Calculated properties

According to one-shot HSE06 on r2SCAN+rVV10 orbitals and geometries, a vacuum-separated ZrO2 (100) slab containing 6 cation planes and constructed from the antipolar orthorhombic structure (space group Pbca) (indices w.r.t. 10.1×5.3×5.1 Å cell, O swapped for 2 F on both sides, 2× per side per 27 Å²) (remark: not checked against measurements; the k-mesh can miss a band edge) has an electron affinity (from the bulk band edge, mean of both faces) of 3.27 eV.
According to one-shot HSE06 on r2SCAN+rVV10 orbitals and geometries, a self-standing TiO2(001) film of 7 cationic layers derived from the bulk brookite structure (indices defined for lattice constants 9.2, 5.4, 5.1 Å, nothing adsorbed) (remark: not checked against measurements; one-shot gaps come out too wide in this compound; the k-mesh can miss a band edge) has an electron affinity (mean of both faces) of 3.91 eV and a computed band gap (counting any surface states) of 4.32 eV.
According to r2SCAN+rVV10, a (11-20)-cut slab of B4 (wurtzite, P63mc) AlN with 10 cationic layers and vacuum on both sides (surface loading of 1 H2O for every 27 Å² of each face) (remark: not checked against measurements; sensitive to the arrangement of H; the k-mesh can miss a band edge) has an electron affinity (from the bulk band edge, mean of both faces) of 1.45 eV.
At the r2SCAN+rVV10 level, a free-standing (100) slab of monoclinic (P21/c) HfO2 with 6 cation layers (2 O adsorbed as peroxide per 27 Å² cell on each surface) (remark: not checked against measurements; the k-mesh can miss a band edge) shows an electron affinity (from the bulk band edge, mean of both faces) of 4.79 eV.